| Compound | System | Method | Remark | Arrhenius activation energy of molecular desorption at 250 °C [eV] | log10 of the frequency factor for molecular desorption in s⁻¹ at 250 °C | log10 of the molecular desorption rate constant in s⁻¹ at 150 °C | log10 of the molecular desorption rate constant in s⁻¹ at 250 °C | log10 of the molecular desorption rate constant in s⁻¹ at 350 °C |
|---|---|---|---|---|---|---|---|---|
| amorphous SiO₂ with 4.1 OH/nm² | dicarbonyl(methylcyclopentadienyl)(nitrosyl)molybdenum adsorbed on a full inhibitor layer of acetic acid (bound by AcOH + OH* → C2H3O2* + H2O; 3.4 per nm²), less one molecule per cell,, 1.45 nm² of surface per supercell | transition-state theory on r²SCAN+rVV10 | not checked against measurements; one patch of a glass that a learned potential made; the slab has a lower form; with estimated vibrations | 0.66 | 17.9 | 10.0 | 11.5 | 12.5 |